DFT (LDA) predicts that the InSSeZr(11-20) surface (R3m) (3.6-Å-thick slab) has a density of states within about 0.2 eV of the Fermi level of 0.522 states/eV per atom.
DFT-PBEsol predicts that AsMgSb3Sr4Zn (Cm) has an electron effective mass of 0.28 electron masses.
DFT (LDA) gives the (11-20) surface of KICl2 (P63/mmc) (5.0 Å film) an ionization energy of 5.90 eV.
DFT-HSE06 gives NiO3Pt (R-3) (remark: not the ground state) a calculated band gap of 3.26 eV.
SG4 predicts that the NbO4Ru(100) surface (P-42_1m) (4.8-Å-thick slab) has a work function of 5.73 eV.
rev-vdW-DF2 gives the IrRu(11-20) surface (P-6m2) (4.1-Å-thick slab) a work function of 4.97 eV.
DFT-HSE06 gives Pd substituting for Au in Mg2Y3Au2AgIn (Cm) (1 in 6) a substitution energy of -0.16 eV.
DFT-HSE06 gives Co3Ga4NiPt4 (P-1) a density of states within about 0.4 eV of the Fermi level of 0.272 states/eV per atom, a spin polarisation near the Fermi level of -4.03 % and a largest spin moment on one atom of 2.005 μB.
DFT-r2SCAN predicts that CoSiZr2 (Pmc2_1) has a lattice constant a of 3.780 Å, a lattice constant b of 5.331 Å, a lattice constant c of 6.842 Å, a density of 6.490 g/cm³, a mean distance to the nearest neighbour of 2.549 Å and a shortest distance between two atoms of 2.430 Å.
DFT-r2SCAN predicts that MgLu2Ni9 (R3m) has a density of states within about 0.4 eV of the Fermi level of 0.823 states/eV per atom, a spin polarisation near the Fermi level of -40.48 %, a shear modulus (Hill average) of 70.82 GPa, a Young's modulus (Hill average) of 184.4 GPa, an elastic constant C11 of 253.5 GPa and an elastic constant C12 of 117.1 GPa.
DFT-PBEsol predicts that the AgAs2AuBa2(11-20) surface (P-6m2) (6.8-Å-thick slab) has a density of states within about 0.2 eV of the Fermi level of 0.269 states/eV per atom.
DFT-PBEsol predicts that VHf3NbC5 (Imm2) has a bulk modulus of 270 GPa.
DFT-r2SCAN gives the C2GeTi4Zn(11-20) surface (P-6m2) (6.1-Å-thick slab) a mean distance to the nearest neighbour of 2.151 Å, a distance between the film's outermost nuclei of 4.608 Å and a shortest distance between two atoms of 1.962 Å.
DFT-r2SCAN predicts that the AlIrTh(10-10) surface (P-62m) (18.5-Å-thick slab) has a calculated band gap of 0.00 eV.
DFT-r2SCAN gives Ta2VFe3 (R-3m) (remark: doubtful) a lattice constant a of 4.905 Å and a lattice constant c of 11.90 Å.
MACE-MPA-0 (machine-learned potential) gives the (001) surface of Sc3PdGe3 (C2/m) (12.3 Å film) a surface energy of 1.20 J/m².
DFT-r2SCAN gives neutral Al on the As site (Al_As) (site 1 of 2) in Al2As3In2N (Amm2) (supercell of 32 atoms) a density of states within about 0.4 eV of the Fermi level of 0.147 states/eV per atom.
DFT-PBEsol predicts that an Au-for-Cu substitution (Au_Cu) in Al5CuIr4 (P4/mmm) (1 in every 4 substituted) has a density of states within about 0.4 eV of the Fermi level of 0.244 states/eV per atom.
DFT-HSE06 predicts that AuCaSr2 (Pnma) (remark: doubtful: it includes the strain energy of another functional's geometry) has a formation energy of -0.41 eV per atom.
optB88-vdW predicts that an Ir-for-Nb substitution (Ir_Nb) in Nb3S4 (P6_3/m) (1 in every 12 substituted) has a density of states within about 0.4 eV of the Fermi level of 0.423 states/eV per atom.
DFT-PBEsol gives a neutral Se-on-Mo antisite (site 1 of 2) in a sheet of WMo2Se6 (27-atom cell) a height between the outermost atoms of 3.474 Å, a mean outward shift of the defect site's first shell of neighbours of 0.115 Å and a largest shift of a host atom of 0.195 Å.
PET-OMAD-S (machine-learned potential) gives Cu2RuSc8 (C2/m) a bulk modulus of 77 GPa.
rVV10 predicts that MoS3SeW (Pmc2_1) has a formation energy of -0.83 eV per atom.
DFT-r2SCAN predicts that IrSrTi (P4/nmm) has a density of states within about 0.4 eV of the Fermi level of 0.865 states/eV per atom.
DFT-PBEsol gives HfZrN2O (I4mm) (remark: without LO-TO splitting) a highest zone-center phonon of 775 cm⁻¹.
DFT-r2SCAN predicts that neutral Al on the Y site (Al_Y) (site 2 of 2) in AlN6Sc3Y2 (Pm) (supercell of 24 atoms) has a mean outward shift of the defect site's first shell of neighbours of -0.098 Å and a largest shift of a host atom of 0.584 Å.
DFT-HSE06 gives the F3InMn(010) surface (Ama2) (13.5-Å-thick slab) (remark: not the ground state) an ionization energy of 5.72 eV.
LAK predicts that Ge3Sc5 (P6_3/mcm) has a density of states within about 0.4 eV of the Fermi level of 0.536 states/eV per atom.
DFT-HSE06 predicts that the hafnium monoboride(001) surface (Cmcm) (9.6-Å-thick slab) has a density of states within about 0.2 eV of the Fermi level of 0.511 states/eV per atom.
DFT-HSE06 predicts that CoCuInSb (Pmn2_1) has a volume of 16.6 Å³ per atom.
DFT-r2SCAN gives a neutral vacancy on the Ti sublattice (V_Ti) in Ta3Ti (P4/mmm) (supercell of 32 atoms) a mean outward shift of the defect site's first shell of neighbours of -0.195 Å and a largest shift of a host atom of 0.198 Å.
DFT-PBEsol gives a Mn-for-Ta substitution (Mn_Ta) in IrSiTa (Pnma) (1 in every 8 substituted) a substitution energy of 1.54 eV.